Computed values

| compound | case | theory | remark | stable charge with the Fermi level at the VBM of monolayer MoS2 [e] | stable charge with the Fermi level at the CBM of monolayer MoS2 [e] |
|---|---|---|---|---|---|
| an O dangling bond (backed by two Hf) near the interface of amorphous HfO2 on monolayer MoS2 | 1.4 Å into the amorphous HfO2 from interface 2 | r²SCAN+rVV10 | one site in one model; shallow levels aren't counted | 0.00 | -1 |